{"compound": "PdRb2F5", "space_group": "P4/mmm, tetragonal", "method": "r2SCAN", "nearest-neighbour bond length d(Pd–F) [angstrom]": 1.96, "nearest-neighbour bond length d(Rb–F) [angstrom]": 3.01}